r²SCAN with semicore states gives a Ga atom (bonded to 6 O at 1.92 to 2.01 Å) in a-Ga-Zn-O (cation ratio Ga:Zn = 5:1) (defect-free, quenched sample 4) (remark: such values missed their lab check; a learned potential made the glass) a gallium-71 quadrupolar coupling C_Q of -2.8 MHz.
r2SCAN predicts that a Ga atom (bonded to 5 O; 3.58 Å from the defect) at an O vacancy holding one H (charge -1; as H on metal; the missing O was bonded to 2 Ga and 2 Zn; nearest metals Ga at 1.8 Å, Zn at 2.2 Å, Ga at 2.4 Å, Zn at 3.3 Å and Ga at 3.6 Å) in amorphous In-Ga-Zn-O (In:Ga:Zn = 1:3:2) (remark: such values missed their lab check; a learned potential made the glass; metals trap two of the electrons, and in HSE06 such forms are almost never as stable as charge +1) has a gallium-71 quadrupolar coupling C_Q of -13.5 MHz and an electric-field-gradient (EFG) asymmetry η of 0.18.